Relaxed structures from a DFT study of one impact of a neutral 50 eV Ar atom on hydroxylated monoclinic HfO2(-111), with 2.3 terminal OH, 2.3 bridging OH and 2.3 H2O per nm²; incident along the normal, on a line that passes 1.16 Å from H 0.2 Å above the top and 1.18 Å from O 0.3 Å below the top

They can include metastable forms, forms that only their symmetry keeps from distorting, and reference structures, such as a clean host or a free molecule. Many lattices were held, and may come from another functional. Learned potentials proposed many of the starting structures, and made any amorphous part.

A slab after an impact (24 H, 48 Hf and 108 O atoms), relaxed in r2SCAN with the first 48 atoms held:
180
Lattice="11.8704 0 0 -4.9449 11.0328 0 0 0 28.5" pbc="T T F"
H 5.781 0.335 2.001
H 0.175 4.016 2.001
H 6.436 7.677 2
H 2.74 1.61 2.149
H 3.403 8.965 2.148
O 3.085 2.509 2.249
H 2.27 3.106 2.204
H 9.008 5.277 2.155
H 8.532 6.772 2.204
O 3.746 9.864 2.249
H 2.931 10.46 2.204
O -2.521 6.178 2.25
O 6.57 0.337 2.549
O 7.226 7.679 2.548
O 0.964 4.016 2.55
H 7.351 2.435 2.778
H 1.745 6.111 2.779
H -3.86 9.795 2.774
O 7.866 3.129 3.224
O 2.26 6.805 3.224
O -3.345 10.486 3.223
O 10.631 0.476 3.784
O 5.025 4.154 3.785
O -0.58 7.831 3.784
O 4.208 0.469 3.934
O -1.398 4.146 3.936
O 4.867 7.824 3.935
Hf 9.511 2.274 4.338
Hf 3.906 5.952 4.338
Hf -1.699 9.63 4.337
Hf 3.778 2.548 4.42
Hf -1.828 6.225 4.42
Hf 4.438 9.903 4.42
O 8.237 0.675 4.487
O 2.632 4.353 4.487
O -2.974 8.031 4.483
Hf 6.253 0.118 4.597
O 1.75 1.951 4.561
Hf 0.649 3.796 4.599
O 8.016 5.628 4.565
Hf 6.913 7.473 4.598
O 2.41 9.307 4.561
Hf 0.501 0.396 4.899
Hf 6.766 4.074 4.9
Hf 1.161 7.751 4.899
O 5.815 2.093 5.198
O 0.21 5.771 5.199
O 6.476 9.449 5.198
O -0.59 2.229 5.496
O 5.675 5.905 5.498
O 0.075 9.587 5.487
O 8.485 3.104 5.826
O 2.879 6.78 5.822
O -2.732 10.479 5.801
O 3.743 2.863 6.462
O -1.871 6.518 6.457
O 4.402 10.219 6.461
O 6.622 0.165 6.866
O 1.019 3.843 6.859
O 7.28 7.518 6.859
O 0.199 0.287 7.032
O 6.466 3.969 7.037
O 0.865 7.645 7.027
Hf -0.133 5.666 7.347
Hf 5.465 1.994 7.36
Hf 6.119 9.343 7.353
O 4.198 0.404 7.565
O -1.402 4.082 7.579
O 4.861 7.753 7.566
Hf -0.268 2.29 7.652
Hf 5.996 5.967 7.668
Hf 0.387 9.647 7.651
Hf 8.515 3.496 7.846
Hf 2.914 7.161 7.84
O -1.573 9.025 7.792
Hf -2.696 10.846 7.816
O 9.653 1.679 7.907
O 4.048 5.352 7.906
Hf -2.822 7.44 8.037
Hf 8.39 0.098 8.055
Hf 2.784 3.766 8.058
O 1.768 1.804 8.402
O 8.028 5.484 8.42
O 2.433 9.155 8.41
O 7.228 1.959 8.6
O 1.618 5.629 8.596
O -3.981 9.302 8.589
O 4.484 2.844 8.949
O -1.1 6.551 8.93
O 5.143 10.193 8.944
O -0.255 2.637 9.674
O 5.998 6.322 9.701
O 0.381 9.984 9.667
O 3.266 7.235 10.037
O -2.344 10.903 9.998
O 8.864 3.571 10.055
O 8.049 0.018 10.196
O 2.445 3.698 10.202
O -3.135 7.374 10.194
Hf 2.128 9.091 10.542
Hf 1.446 1.73 10.563
Hf 7.674 5.435 10.591
O 0.186 0.143 10.77
Hf 7.568 2.018 10.831
O 6.446 3.828 10.79
Hf 1.965 5.692 10.823
O 0.853 7.517 10.772
Hf -3.637 9.361 10.782
Hf -1.084 6.911 10.934
O 5.616 1.417 11.006
Hf 4.488 3.208 10.975
O 0.001 5.092 11.005
O 6.292 8.77 11.023
Hf 5.151 10.555 10.964
Hf -1.228 3.472 11.246
Hf -0.605 10.88 11.238
Hf 5.039 7.193 11.31
O 9.615 1.511 11.57
O 4.003 5.212 11.59
O -1.582 8.89 11.585
O 3.195 1.66 11.752
O -2.385 5.365 11.79
O 3.863 9.024 11.779
O 1.161 10.047 12.119
O 0.487 2.602 12.167
O 6.803 6.34 12.202
O 1.907 6.021 12.845
O -3.586 9.738 12.804
O 7.596 2.334 12.864
O 4.806 3.22 13.149
O -0.777 6.988 13.146
O 5.454 10.612 13.146
O 10.279 3.368 13.364
O 4.668 7.091 13.401
O -0.96 10.777 13.374
Hf 9.326 1.383 13.726
Hf 3.675 5.095 13.697
Hf -1.867 8.802 13.728
Hf -2.057 5.376 13.832
Hf 3.592 1.727 14.03
O 2.415 3.548 14.007
O 2.225 8.472 14.087
Hf 4.235 9.009 14.088
Hf 1.127 10.317 14.075
O 1.627 1.131 14.241
Hf 0.424 2.921 14.213
O 3.152 10.828 14.244
O 7.939 4.794 14.261
Hf 6.719 6.631 14.335
O -3.062 7.195 14.271
Hf -4.631 10.578 14.283
Hf 6.569 3.216 14.429
Hf 0.947 6.956 14.399
O 5.638 1.255 14.67
O 5.449 5.024 14.674
O 6.315 8.726 14.684
O -0.236 4.995 14.824
O -0.125 8.812 14.838
O 11.071 1.33 14.855
O 8.322 2.315 15.313
O 2.661 6.028 15.374
O -3.009 9.703 15.403
H 3.207 6.787 15.756
H -3.302 8.936 15.923
O 3.99 8.323 16.017
O 3.557 2.211 16.064
H 8.458 2.255 16.267
O 1.176 3.1 16.346
H 2.096 2.623 16.375
H 1.46 4.035 16.371
H 0.023 5.791 16.419
O 6.85 6.339 16.421
H 4.826 8.171 16.49
H 4.059 1.602 16.627
O 0.296 6.723 16.65
O 6.456 3.725 16.682
H 6.63 4.751 16.667
H 5.513 3.658 16.925
H 7.563 6.723 16.952
H 1.073 6.657 17.233
